First-principles data

r2SCAN+rVV10 predicts that a C atom (in C9H22N3, which has no bond to the surface; bonded to 3 H and C; one of 4 alike) of reacted N,N'-diisopropyl-N'',N''-dimethylguanidine (turned into C9H22N3 (with H from the slab, with no bond to the surface)) on α-cristobalite SiO<sub>2</sub>(101) surface with 4.9 single silanol groups per nm² (adsorbed at a surface density of 0.61 × 10¹⁴ per cm²) (remark: other products may be lower) has a bond length d(C-H) of 1.09 angstrom, a C-C bond distance of 1.52 angstrom and a perpendicular height above the outermost heavy atom of the adsorbate-free substrate of 2.6 angstrom.